Computed values

[r2SCAN + SOC] K2BaSbH in P4/mmm, #123: valence-band spin splitting Δv = 0.00 meV, valence-band spin-splitting strength αv = 0.00 eV Å, conduction-band spin splitting = 0.00 meV, k-linear conduction-band spin-splitting coefficient = 0.00 eV Å
[hybrid DFT (HSE06)] AgAuBr4 in C2/c, #15: calculated Eg^dir = 1.19 eV, calculated Eg (with SOC) = 1.21 eV, calculated smallest same-k valence-to-conduction gap with SOC = 1.21 eV
[r2SCAN+rVV10] La8AsSe4S3 in R-3m, #166: DOS at the Fermi level = 0.50 per eV per atom
[DFT (r2SCAN)] Fe2PdPt4Cu in P4mm, #99: μ_0M_s = 0.80 T, DOS spin polarization at EF = -38 %